DFT results

Compound, Space group, Case, Functional, Result
GeSe3, P2_1/m, (001) in-plane biaxial strain of +0.8%, r²SCAN+rVV10, atomic volume 25 Å3/atom
FrKMnF5, Pmmm, shear strain of +5.4% between the [001] and [100] directions, AK13, maximum spin magnetic moment on a single atom 3.787 μ_B